According to r2SCAN ΔSCF on r2SCAN+rVV10 geometries, a surface W atom (bonded to 2 O and 10 W, and to C of the adsorbate; 1.1 Å below the adsorbate-free surface's top heavy atom) beside the adsorbed product of the step AlMe3 → AlMe2* + Me* on W(110) with half a monolayer of O adsorbed at three-fold hollows in a (2×1) pattern (coverage = 0.88/nm2) (remark: its lab check passed, but had no case like this; the product may have lower forms) has a W 4f7/2 core-level binding energy relative to E_F (calibrated against one experimental peak) of 31.86 eV, a W 4f7/2 binding energy shift relative to the substrate peak of 0.47 eV, a W 4f7/2 core-level shift excluding final-state screening, relative to the same line of the substrate of 0.56 eV and a screening component of the substrate-referenced tungsten 4f7/2 binding-energy shift of -0.09 eV.